Computed values

r2SCAN+rVV10 shifted to the HSE06 gap run on C10H14N2O4S (space group P-1) finished: refractive index at long wavelengths = 1.70, electronic permittivity = 2.88, refractive index at 589 nm = 1.74, birefringence at long wavelengths = 0.346, birefringence at 589 nm = 0.407, Abbe number = 22
r2SCAN+U shifted to the HSE06 gap run on NiFeNbO4F2 (space group Pm) finished: refractive index at long wavelengths = 2.10, electronic permittivity = 4.42, refractive index at 589 nm = 2.19, birefringence at long wavelengths = 0.198, birefringence at 589 nm = 0.219, Abbe number = 17
r2SCAN+U shifted to the HSE06 gap run on CoCr3(PO4)4 (space group Pm) finished: refractive index at long wavelengths = 1.91, electronic permittivity = 3.66, refractive index at 589 nm = 2.04, birefringence at long wavelengths = 0.151, birefringence at 589 nm = 0.231, onset of direct absorption at 1 per μm = 2.35 eV
r2SCAN+rVV10 shifted to the HSE06 gap run on CuRe2O8 (space group P-1) finished: refractive index at long wavelengths = 1.91, electronic permittivity = 3.65, refractive index at 589 nm = 1.95, birefringence at long wavelengths = 0.034, birefringence at 589 nm = 0.036, Abbe number = 35
r2SCAN shifted to the HSE06 gap run on NaNbS2 (space group P63/mmc) finished: refractive index at long wavelengths = 3.24, electronic permittivity = 10.5, refractive index at 589 nm = 4.59, birefringence at long wavelengths = 0.858, birefringence at 589 nm = 2.014, onset of direct absorption at 1 per μm = 1.77 eV
r2SCAN+rVV10 shifted to the HSE06 gap run on C₁₇H₁₈FeO (space group P1) finished: refractive index at long wavelengths = 1.76, electronic permittivity = 3.10, refractive index at 589 nm = 1.79, birefringence at long wavelengths = 0.079, birefringence at 589 nm = 0.096, Abbe number = 32
r2SCAN shifted to the HSE06 gap+SOC run on LiBaBiCl₆ (space group P312) finished: refractive index at long wavelengths = 1.88, electronic permittivity = 3.54, refractive index at 589 nm = 1.95, birefringence at long wavelengths = 0.024, birefringence at 589 nm = 0.028, Abbe number = 16
r2SCAN+U shifted to the HSE06 gap run on Ga2AlCrO6 (space group R3) finished: refractive index at long wavelengths = 1.94, electronic permittivity = 3.75, refractive index at 589 nm = 1.97, birefringence at long wavelengths = 0.021, birefringence at 589 nm = 0.022, Abbe number = 47